DFT results

Mg$_2$Cd$_4$S$_3$Se$_3$ (P3m1), neutral Se interstitial (Se$_{\mathrm{i}}$), relative to the pure elements, supercell of 36 atoms by r²SCAN+D4 -> E$_f$ 1.6 eV
MgLa$_2$Y (C2/m), neutral vacancy on the La sublattice (V$_{\mathrm{La}}$) (13-fold site), relative to the pure elements, supercell of 32 atoms by optPBE-vdW (remark: doubtful: it includes the strain energy of another functional's geometry) -> E$_f$ 1.7 eV
Cu7Zn2 (P-62m), neutral Zn-on-Cu antisite (13-fold site), 27-atom cell, Zn-rich by SevenNet-l3i5 (machine-learned potential) -> E$_f$ -0.2 eV
Mo$_4$NiCuAl$_{10}$ (Pmmm), neutral vacancy on the Al sublattice (V$_{\mathrm{Al}}$) (next to 6 Al, 2 Cu and 4 Mo), relative to the pure elements, supercell of 32 atoms by HSE06 hybrid DFT (remark: doubtful: it includes the strain energy of another functional's geometry) -> E$_f$ 2.5 eV
MgRh4In3 (I4/mmm), neutral Rh vacancy, 32-atom cell, from the pure elements by MACE-MPA-0 (machine-learned potential) -> E$_f$ 0.9 eV
In$_6$Ga$_2$As$_7$Sb (Cm), neutral As-on-Ga antisite defect (As$_{\mathrm{Ga}}$) (site 2 of 2), relative to the pure elements, supercell of 48 atoms by PET-OMat-S+D3(BJ) (machine-learned potential) -> E$_f$ 1.4 eV
Ge$_2$Si$_3$C$_3$ (Pm), neutral Si-on-Ge antisite defect (Si$_{\mathrm{Ge}}$) (site 2 of 2), relative to the pure elements, supercell of 32 atoms by DFT-LDA (remark: doubtful: it includes the strain energy of another functional's geometry) -> E$_f$ -0.2 eV
Ni$_2$TeSe$_3$, neutral vacancy on the Ni sublattice (V$_{\mathrm{Ni}}$) (next to 4 Se and 2 Te) in a sheet, relative to the pure elements, supercell of 36 atoms by MACE-MPA-0 (machine-learned potential) -> E$_f$ 1.2 eV